- Pt10ZnTiP2 [I4/mmm]: PET-MAD-S 1.6 (machine-learned potential) average volume per atom 15 A^3/atom
- Ga5N2PBi2 [R3m]: DFT-PBEsol ΔH_f -0.1 eV per atom
- ZnNi8 [I4/mmm]: SOGGA magnetic moment per atom 0.4 μB per atom
- Co6TaZrSc4 [I4/mmm]: DFT-r2SCAN average volume per atom 16 A^3/atom